Calculated properties

We ran r2SCAN on tantalum ruthenium boride (Ta₂RuB₂) in No. 128 and found that its colour CIELAB (L*) is 77, its colour CIELAB (a*) is 0.00, its colour CIELAB (b*) is 2 and its colour CIELAB (C*) is 2.

When Se1 Te1 in No. 63 is calculated with r²SCAN+rVV10, the interband ε2 (3 eV) is 2.1 and the interband ε2 (5 eV) is 0.45.

When Sr6PtAg5 in Cmmm is calculated with r2SCAN, the formation energy is -0.33 eV/atom.

We ran r2SCAN on the 155Gd Mössbauer spectrum of Sr2GdCu2RuO8 in P4/mbm and found that its isomer shift against a source in SmPd3 (Gd) is 0.55 mm/s, its quadrupole coupling (Gd) is -3.03 mm/s, its field gradient Vzz (Gd) is -6.87 ×10²¹ V/m² and its field gradient's asymmetry (Gd) is 0.21.

We ran HSE06 on CaLa2Te4 in I-42d and found that its calculated band gap is 1.83 eV.

When the Co-Ir compound Co₄Ir in No. 87 is calculated with r2SCAN, the sizes of spin moments (with spin-orbit coupling, Co) is 2.04 μB, the sizes of spin moments (with spin-orbit coupling, Ir) is 0.87 μB and the net spin moment (with spin-orbit coupling) is 8.62 μB per formula unit.

We ran r2SCAN on scandium ruthenium platinum silicide (Sc₂RuPt₃Si₄) in No. 115 and found that its absorption of a small sphere in water (400 to 700 nm) is 15 μm²/μm³ and its absorption of a small sphere in water (700 to 1350 nm) is 6.0 μm²/μm³.

We ran r2SCAN on the Ca-Ni-Sn compound CaNiSn₂ in No. 11 and found that its electrons per atom (filled shells, Ni 3d) is 9.0, its band centre from the Fermi level (filled shells, Ni 3d) is -1.86 eV, its electrons per atom (filled shells, Sn 5s) is 1.5, its band centre from the Fermi level (filled shells, Sn 5s) is -7.63 eV, its electrons per atom (filled shells, Sn 5p) is 3.2 and its band centre from the Fermi level (filled shells, Sn 5p) is -2.84 eV.